Calculated properties

IrSb2 (Pa-3) (elements: metals) was studied in DFT (r2SCAN), where its lowest energy change on exchanging the positions of two dissimilar atoms equals 1.55 eV.
Within DFT (r2SCAN), Ag2BeSnS4 (I-42m) is found to have a lowest energy change on exchanging the positions of two dissimilar atoms of 0.84 eV.
Within DFT (r2SCAN), GdCuSi2 (Cmcm) is found to have a lowest energy change on exchanging the positions of two dissimilar atoms of 0.90 eV.
Within r²SCAN+rVV10, CsLuCdTe3 (Cmcm, no. 63) is found to have a lowest energy change on exchanging the positions of two dissimilar atoms of 1.40 eV.
TaRu3H (Pm-3m) was studied in DFT (r2SCAN), where its lowest energy change on exchanging the positions of two dissimilar atoms equals 1.54 eV.
Within r²SCAN+rVV10, TlTaS3 (Pnma) is found to have a lowest energy change on exchanging the positions of two dissimilar atoms of 2.60 eV.
Within DFT (r2SCAN), Co2ZrAl (Fm-3m) is found to have a lowest energy change on exchanging the positions of two dissimilar atoms of 2.13 eV.
Within r²SCAN+rVV10, RbAgHfTe3 (P21/m, no. 11) (remark: another defect is cheaper) is found to have a lowest energy change on exchanging the positions of two dissimilar atoms of 1.68 eV.
Within r²SCAN+rVV10, KAlSb4 (Pnma, no. 62) is found to have a lowest energy change on exchanging the positions of two dissimilar atoms of 1.34 eV.
Within DFT (r2SCAN), La3AuN (Pnma, no. 62) (remark: another defect is cheaper) is found to have a lowest energy change on exchanging the positions of two dissimilar atoms of 3.48 eV.
Within DFT (r2SCAN), Tc2Fe3Al4 (P-3m1) is found to have a lowest energy change on exchanging the positions of two dissimilar atoms of -0.24 eV.
Mg3Ni2Si2 (Pbcm, no. 57) was studied in DFT (r2SCAN), where its lowest energy change on exchanging the positions of two dissimilar atoms equals 1.74 eV.